monoclinic (P21/c) Hf0.25Zr0.75O2 with Y on 6.25% of the cation sites and compensating vacancies on 1.56% of the O sites (stress-free, one quasi-random Zr23Hf7Y2O63 cell) was studied in r²SCAN+rVV10, where its mean Born effective charge of Y equals 3.93 e, its mean Born effective charge of Zr equals 5.25 e, its mean Born effective charge of Hf equals 5.13 e and its mean Born effective charge of O equals -2.61 e.